Calculated properties

Formula; Symmetry; Method; Result; experimental value
manganese phosphide; P6_3/mmc; DFT (r2SCAN); magnetic moment per atom 0.00 μ_B/atom; MnP (Pnma): saturation moment per atom = 0.645 μB (0 K)
Mn2TiO4; Fddd; r²SCAN+U; "ρ_calc 4.25 g/cc; formation energy with respect to competing phases 129 meV atom⁻¹"; Mn2TiO4 (β, cubic spinel, Fd-3m): density = 4.49 g/cm³ (X-ray density)
Ir3Hf3B2As; P-6; DFT (r2SCAN); formation energy from the elements -0.88 eV/atom; -
Ti6YCl16; P-3m1; HISS; band gap calculated with HISS 0.00 eV; -